PBE0-D3(BJ)//ωB97X-D3(BJ) predicts that the gas-phase dissociation Me2NNH2 → CH3N(CH2)NH2 + H (parent molecule: 1,1-dimethylhydrazine) (remark: not checked against measurements) has a bond dissociation energy at 0 K of 3.76 eV.

PBEsol + dilute-defect thermodynamics gives V_{Si} in SiY in Cmcm, no. 63 (remark: the same calculation in r2SCAN missed its lab check on diffusion in compounds) an effective (Arrhenius) formation energy at 300 °C (stoichiometric crystal) of 2.30 eV, an effective (Arrhenius) formation energy at 300 °C (0.2 at.% excess Si) of 3.56 eV and an effective (Arrhenius) formation energy at 300 °C (0.2 at.% excess Y) of 0.00 eV.

r2SCAN+rVV10 gives the added Cu atom (originally bonded to 3 Cu) carrying 1 Me2amd (Me2amd = N,N'-dimethylacetamidinate) on Cu(111) with an adatom (1.37 nm² cell) a Bader charge of the Cu atom of 0.25 e, a total Bader charge of the ligands of -0.49 e, an outward displacement of the Cu atom of -0.07 Å, a length of the Cu atom's shortest bond to the surface of 2.30 Å and a number of the Cu atom's remaining bonds to the surface of 4.

HSE06 on r2SCAN geometries gives In2O3 (Ia-3) with H on 4.17% of the O sites (1.9×10²¹ cm⁻³) (periodic array of neutral dopants, at the undoped r2SCAN lattice, no spin-orbit coupling) (remark: this method missed its lab check) a rise of the absorption edge (undoped host with as many electrons in rigid bands) of 1.735 eV, an optical effective mass (undoped host with as many electrons in rigid bands) of 0.440 m_e and a unscreened plasma energy (undoped host with as many electrons in rigid bands) of 2.45 eV.

RPBE predicts that a single Ru atom adsorbed on the Mo(110) surface at a biaxial tensile strain of 3% (remark: not checked against measurements) has a hopping diffusion barrier in the easiest direction of 0.650 eV.

r2SCAN+rVV10 predicts that a vacuum-separated HfO₂ (100) slab containing 3 cation layers and constructed from the monoclinic structure (space group P21/c) (bare) (remark: not checked against measurements; it may have no barrier to the lower form; only metastable) has a mean cation Bader charge in cation layer 1 (counted from the face with the higher vacuum level) of 2.58 e, a mean cation Bader charge in cation layer 2 (counted from the face with the higher vacuum level) of 2.64 e and a mean cation Bader charge in cation layer 3 (counted from the face with the higher vacuum level) of 2.58 e.

r2SCAN + harmonic transition-state theory predicts that near-interface regular Ga–O bond, a-HfO₂ on a-InGa₃Zn₂O₈ (1.6 Å into the amorphous InGa3Zn2O8 from interface 2, total charge 0, reaction: among the atoms of Ga-O + H2, a step that breaks Ga-O, In-O, In-O, Hf-O, Hf-H and H-H and forms In-H, O-Hf and O-H) (remark: one path at one site in one model; a more direct path may be much lower; the reactants have a lower arrangement; only H's modes are counted; no tunnelling; not checked against measurements) has a kinetic isotope effect on the forward rate, hydrogen over deuterium (at 125 °C) of 2.2 and a kinetic isotope effect on the forward rate, hydrogen over deuterium (at 400 °C) of 2.0.

r2SCAN+rVV10//rev-vdW-DF2 gives SiClF* → SiF* + Cl* on the Si-terminated (101̄1) surface of hexagonal MoSi₂ (remark: not checked against measurements) a reaction energy (each species adsorbed separately) of -0.44 eV.